First-principles data

Calculations on GeTiO3 [Amm2] with MS2 yield a hole conductivity effective mass (directional harmonic mean) of 0.752 m_0.
Calculations on InGa₃Al₂N₆ [Cm] (+3% biaxial strain in the (010) plane) with SCAN (remark: doubtful) yield a hole conductivity effective mass (directional harmonic mean) of 0.605 m_0.
With GGA-PBEsol, we obtain for BWO (Bi₂WO₆) [Cmce] (+2% uniaxial strain along [001]) (remark: doubtful) a hole conductivity effective mass (directional harmonic mean) of 1.859 m_0.
With GGA-PBE, we obtain for AlB₂N₃ [Imm2] (+0.75% shear strain between [010] and [001]) (remark: doubtful) a hole conductivity effective mass (directional harmonic mean) of 0.756 m_0.
Calculations on GaAl₃P₃As [Cm] (+2% biaxial strain in the (001) plane, other dimensions held) with GLLB-SC yield a hole conductivity effective mass (directional harmonic mean) of 0.309 m_0.
With GGA-PBE, we obtain for La4N2Se3 [Pnnm] (on the lattice of La4N2S3) a hole conductivity effective mass (directional harmonic mean) of 0.995 m_0.
With GLLB-SC, we obtain for a sheet of Mo2SSe3 (+0.8% biaxial strain in its plane) (remark: doubtful) a hole conductivity effective mass (directional harmonic mean) of 0.580 m_0.
With PBE+D3(BJ), we obtain for Ga₇PAs₆ [R3m] (-3.6% biaxial strain in the (0001) plane, other dimensions held) a hole conductivity effective mass (directional harmonic mean) of 0.126 m_0.